Formula	System	Theory	Remark	Bader atomic charge of the Hf atom taking part in the reaction, at the transition state [e]
NH2/NH3-terminated AlN(0001), with NH2 on 3/4 and NH3 on 1/4 of the topmost Al atoms	reaction N-H* + Hf(NO3)4 → N-Hf(NO3)3* + HNO3, 1.00 nm² surface unit cell	r2SCAN+rVV10	the polar slab has an unscreened field	2.64